Simulation summary

corundum (aluminium oxide), rhodium interstitial defect (Rh(i)), charge 0, spin 1/2, about C1 symmetry, nucleus: Al with 6 O at 1.85 to 1.97 Å, 3.99 Å from the atom with the most spin
functional: HSE06
remark: the isotropic part lacks core polarization
a_iso(²⁷Al): 15.2 MHz
b(²⁷Al) = (A_∥ − A_iso)/2: 1.32 MHz

aluminium nitride, palladium incorporated on the aluminum sublattice (PdAl), charge 0, spin 3/2, about C3v symmetry, nucleus: Al with 4 N at 1.86 to 1.90 Å, 3.14 Å from the atom with the most spin, mean of 6 alike
functional: r2SCAN on HSE06 geometries
remark: the isotropic part lacks core polarization
a_iso(²⁷Al): -0.99 MHz
b(²⁷Al) = (A_∥ − A_iso)/2: 0.43 MHz